Simulation summary

- distrontium rhodate (space group I4/mmm, #139), (1 0 1) facet, terminated by half a layer of O, with RhO beneath and, on the other side, terminated by half a layer of O, with Sr beneath: r²SCAN mean E_surf 1.32 J/m^2, average isotropic surface stress (positive = tensile) 0.1 N/m